First-principles data

Crystal & Space group & Case & Functional & Remark & Result \\
\hline
bixbyite In2O3 & Ia-3 & interstitial O, net spin 0 μB at charge +2 and 1 μB at charge +1, in a metastable form at charge +2 & HSE06 & one vibration describes it poorly; the host also self-traps holes; such barriers missed their lab check, and real ones can be far lower & classical capture barrier from the configuration-coordinate curves (hole capture at charge +1) 0.84 eV \\
zinc-blende GaAs & - & missing arsenic atom neighboring a substitutional nitrogen impurity at the arsenic site (v_As–N_As), ground-state configuration in each charge state & r²SCAN & - & relaxation volume (charge -1, Fermi level at the valence band top) -51.9 Å³; relaxation volume (charge -1, Fermi level at the conduction band bottom) -69.7 Å³; slope of the formation energy with tensile biaxial strain in the (001) plane (charge -1, Fermi level at the valence band top, minimum over orientations) 171 meV/%; slope of the formation energy with tensile biaxial strain in the (001) plane (charge -1, Fermi level at the valence band top, maximum over orientations) 443 meV/%; slope of the formation energy with tensile strain under uniaxial stress along [110] (charge -1, Fermi level at the valence band top, minimum over orientations) 70 meV/%; slope of the formation energy with tensile strain under uniaxial stress along [110] (charge -1, Fermi level at the valence band top, maximum over orientations) 218 meV/% \\
H2O adsorbed on Mo(110) precovered with 6.2 Br per nm² & - & 1.12 nm² cell & r2SCAN+rVV10//rev-vdW-DF2 & the same calculation in rev-vdW-DF2 missed its lab check on clean surfaces & adsorption energy (negative if bound) -0.79 eV; change in adsorption energy from the clean surface (positive if weaker) 0.01 eV \\
Si–N bond-breaking reaction between OH⁻ and a cluster mimicking silicon nitride (Si(NH2)3-NH2) under aqueous conditions & - & 3 extra explicit H2O, [etchant] = 1 M, associative pathway & ωB97M-V/SMD//B3LYP-D4 & this method missed its lab check; ωB97M-V's Si-N barriers are far below those from measured etch rates & Gibbs energy barrier at 25 °C (largest rise from the reactants or any minimum reached first) 70.4 kJ/mol; log10 of the Eyring rate per bond in s⁻¹ (25 °C, 1 mol/L of etchant) 0.5; log10 of the second-order Eyring rate constant per bond in L mol⁻¹ s⁻¹ (25 °C, dilute limit) 0.5 \\
gas-phase abstraction Ni(tmeda)Cl2 + SiH3 → Ni(tmeda)Cl + SiH3Cl & - & tmeda: tetramethylethylenediamine & r2SCAN-D4//ωB97X-D3(BJ) (ωB97X-V for some structures) & the same calculation in ωB97M-V missed its lab check on activation energies; the saddle lies below the separated products & activation enthalpy at 298 K (from separated reactants, doublet path) -101.1 kJ/mol \\
the reaction hfac* + H2O2* → Hhfac* + OOH* on Rh(111) & - & Hhfac: hexafluoroacetylacetone (enol), hfac: hexafluoroacetylacetonate & rev-vdW-DF2 & not checked against measurements; a bond is so stretched that an adsorbate may be little more than its pieces & reaction energy (each species adsorbed separately) -0.19 eV \\
MgO & Fm-3m & In on Mg's site, in the growth that favours it most, with chemical potentials relative to the elements of -0.02 eV for In and -2.87 eV for Mg & r2SCAN with HSE06 band edges & not checked against measurements & formation energy with Fermi level at valence band top (charge +1) -2.53 eV; formation energy with Fermi level at valence band top (charge -1) 9.24 eV; formation energy with Fermi level in mid gap 0.74 eV \\
4H-SiC & P63mc, No. 186 & substitutional platinum impurity at the silicon site (Pt_Si), at the h site of Si, total magnetic moment 2 μ_B for q = 0 and 3 μ_B for q = -1 & HISS + one-dimensional multiphonon theory with HSE06 coupling & the spin is unsure; from an extrapolated curve; other routes probably dominate; such values missed their lab check badly, and real capture can be far faster & direct multiphonon capture cross-section at 300 K (hole capture at charge -1) 1.6e-23 cm² \\
single Bi atom on free-standing monolayer 1H-MoSe2 with a single Mo vacancy & - & at the highest point of the minimum-energy path through the sheet & r2SCAN+rVV10 & - & distance from the sheet's mid-plane 1.83 Å; Bader charge of Bi 0.74 e; Hirshfeld moment of Bi 0.62 μB; net spin moment 1 μB; shortest Bi-Se distance 2.62 Å; deformation energy of the sheet 1.88 eV \\
bare wurtzite ZnO(10-10) & - & ordered monolayer of the phosphonic acid C4H11O3P (R-PO(OH)2 → RPO3H* + H*, R = butyl, H* on a surface anion), packing density 2.39 molecules/nm², 2 per supercell & optB88-vdW on rev-vdW-DF2 geometries & not checked against measurements; protons moved, so the layer isn't quite the equation's product & reaction energy per molecule (from the uncoated surface and the gas, negative if favourable) -3.83 eV \\
N on O's site in amorphous In-Ga-Zn oxide (In:Ga:Zn = 2:3:1) & - & at an O site originally bonded to Ga at 1.85 Å, Ga at 2.02 Å, In at 2.09 Å & HSE06 & a learned potential made the glass; not checked against measurements, and a related check on crystals missed; a single hole may be bound too weakly; one site in one model & transition level below conduction band (+1/0) 0.41 eV; transition level above valence band (+1/0) 2.26 eV \\
ZnInGaO4 & R3m, No. 160 & substitutional hafnium impurity at the zinc site (Hf_Zn), ordered structure, +2 charge state & r²SCAN & - & on-site force constant of Hf (softest direction) 30.0 eV/Å²; on-site force constant of Hf (intermediate direction) 32.6 eV/Å²; on-site force constant of Hf (stiffest direction) 32.6 eV/Å² \\
ScRh3Si7 & R-3c, No. 167 & structure optimized with r2SCAN & r2SCAN + SOC & - & product ρλ of resistivity and mean free path (constant mean free path, along a) 51.3 ×10⁻¹⁶ Ω m²; product ρλ of resistivity and mean free path (constant mean free path, along c) 130 ×10⁻¹⁶ Ω m²; product ρλ of resistivity and mean free path (constant mean free path, from the conductivity's mean over directions) 64.2 ×10⁻¹⁶ Ω m² \\
non-crystalline Al2O3 with 7.2 surface OH groups per square nanometer & - & reaction O-H* + Ru(EtCp)2 → O-Ru(EtCp)* + EtCpH (Ru(EtCp)2 = bis(ethylcyclopentadienyl)ruthenium) at a full inhibitor layer of bis(dimethylamino)dimethylsilane (bound by SiMe2(NMe2)2 + H* → SiC4H12N* + C2H7N; 1.8 per nm²), 1.11 nm² periodic slab model & ωB97M-V//r2SCAN+rVV10 & not checked against measurements; one patch of a glass that a learned potential made; the slab has a lower form & transition-state energy (relative to the separated reactants) 2.91 eV; activation barrier (from the adsorbed state) 3.72 eV; shift of the transition-state energy by the inhibitor (inhibited less uninhibited surface, each at its best site) 1.88 eV; reaction energy (from the separated reactants to the adsorbed products) 2.47 eV; reaction energy (from the separated reactants to the separated products) 3.13 eV \\
single Ta adatom on TiN(111) with 1 ML of O occupying the sites of the next N layer & - & - & r2SCAN+rVV10 & an idealized termination & distance to the nearest O atom (at the easiest hop's saddle) 1.86 Å; height above the clean surface's outermost atom (at the easiest hop's saddle) 1.04 Å; Bader charge (at the easiest hop's saddle) 2.02 e; magnitude of its Hirshfeld spin moment (at the easiest hop's saddle) 0.00 μB \\
rutile TiO2 with 1 Ti replaced by Al and 1 by Ta in a supercell of 8 formula units & - & (110) film commensurately strained to a RuO2 substrate, minimum-energy configuration among those examined, Cm symmetry, ideal rutile axes ordered a ≤ b & r2SCAN+rVV10 & this method missed its lab check; for one orientation of the dopants; the cell is polar, so this may be a frozen ferroelectric's response; r2SCAN+rVV10 missed a lab check of how strain shifts anatase's soft mode; undoped rutile TiO2 comes out much too soft & soft-mode frequency along a 96 cm-1; soft-mode frequency along b 96 cm-1; soft-mode frequency along c 108 cm-1; soft-mode share of the ionic permittivity along a 0.21; soft-mode share of the ionic permittivity along b 0.21; soft-mode share of the ionic permittivity along c 0.18 \\
Si(110), with one H on each top Si atom & - & etch step (*Si)(*SiH)2SiH + CF3(g) → (*Si)(*SiH)2Si• + CHF3(g) (CF3• taking H), 1.25 nm² cell & r2SCAN+rVV10 & its k-points omit Γ, so the gap may be too wide & lowest unoccupied level of the slab (after the step, with any gaseous product gone, relative to vacuum) -3.87 eV \\
β-Si3N4 & P63/m, No. 176 & interstitial oxygen atom neighboring a substitutional carbon impurity at the nitrogen site (O_i–C_N), q = +1, point group Cs & HSE06 at r2SCAN's lattice & - & bond length O-C (at the defect) 1.229 Å \\
amorphous HfO2 on an amorphous Al2O3 substrate & - & O atom (bonded to 1 H at 1.00 Å and 3 Hf at 2.14 to 2.34 Å; bonded to the added H; 4.2 Å into the amorphous HfO2 from the interface) at interstitial H (charge +1; 4.7 Å into the amorphous HfO2 from the interface) in a stack & HSE06 ΔSCF & atoms' shifts narrowly missed their lab check; one small model of the interface & core-level O 1s binding-energy shift (relative to the mean line inside the amorphous HfO2 without the defect) 1.47 eV \\
a-In–Ga–Zn–O with cation ratio In:Ga:Zn = 1:3:2 & - & O atom (bonded to 1 In, 1 Ga and 1 Zn; 4.00 Å from the defect) at interstitial H (charge -1; as a hydroxyl; nearest metals Zn at 2.6 Å, Ga at 2.6 Å, Ga at 2.7 Å, In at 3.3 Å and In at 3.3 Å) & r²SCAN & such values missed their lab check; a learned potential made the glass; metals trap two of the electrons, and in HSE06 such forms are almost never as stable as charge +1 & quadrupole coupling C_Q of ¹⁷O 4.68 MHz; field-gradient asymmetry η 0.68 \\
bulk HfF4 & C2/c & etch reaction HfF4(s) + CH4(g) → HfF3(CH3)(g) + HF(g) & r2SCAN+rVV10 & - & overall reaction energy per atom removed 5.00 eV \\
the reaction Al(acac)* → Al* + acac* on Co(0001) & - & acac: acetylacetonate & r2SCAN+rVV10//rev-vdW-DF2 & the same calculation in rev-vdW-DF2 missed its lab check; the barrier may be far too high, as the path may not begin at the reactant's lowest pose & activation barrier from the adsorbed reactant 1.89 eV \\
polar orthorhombic (Pca21) Hf0.5Zr0.5O2 with Ti on 6.25% of the cation sites & - & (001) film at -1% biaxial strain, one quasi-random Hf15Zr15Ti2O64 cell, uniform polarization reversal with oxygen crossing the cation planes, through Pbcm & r²SCAN & the same calculation in r2SCAN+rVV10 missed its lab check; real films switch at far lower fields & intrinsic coercive field from the path's steepest slope (forward) 15.7 MV/cm; intrinsic coercive field from the path's steepest slope (backward) 15.8 MV/cm \\
monolayer MoTe2 with an adsorbed W_4 cluster & - & most stable structure located, not reacted with the substrate & rev-vdW-DF2 & the same calculation in r2SCAN+rVV10 missed its lab check; an atom lies within the surface; includes the cost of raising sunken adatoms to the surface; rests on an intact structure that is metastable against reacting with the surface & binding energy per atom against isolated adatoms (positive if bound) -0.30 eV; energy to detach one atom as an isolated adatom 1.45 eV \\